- GaN, B_Ga–V_Ga pair, charge -2, spin 1/2, about C1 symmetry, nucleus: N with 1 B at 1.66 Å and 3 Ga at 1.99 to 2.00 Å, 2.5 Å from the atom with the most spin: r2SCAN on HSE06 geometries ¹⁴N nuclear quadrupole coupling constant 0.78 MHz, Voronoi spin population of the atom 0.073 electrons
- beta-Si3N4, V_N–H_i pair, charge -1, spin 1/2, on the N site with 3 Si at a mean 1.74 Å, about C1 symmetry, nucleus: N with 3 Si at 1.71 to 1.77 Å, 3.91 Å from the atom with the most spin: r2SCAN on HSE06 geometries (remark: this charge is never the stable one) ¹⁴N nuclear quadrupole coupling constant -2.46 MHz, Voronoi spin population of the atom 0.043 electrons
- wurtzite AlN (space group P63mc), C on N's site next to a vacancy of Al, charge -1, spin 1/2, about Cs symmetry, nucleus: N with 3 Al at 1.87 to 1.89 Å, with the most spin: r2SCAN on HSE06 geometries (remark: this charge is never the stable one) ¹⁴N nuclear quadrupole coupling constant 4.86 MHz, Voronoi spin population of the atom 0.740 electrons